Simulation summary

- unmodified NiAl (110) surface, ordered monolayer of the amine C8H19N (R-NH2 → RNH2*, R = octyl), surface density 3.46 molecules per nm², 2 in each cell: rev-vdW-DF2 (remark: this kind of calculation missed its lab check; such tilts were far too large) average tail tilt angle from the surface normal 55 °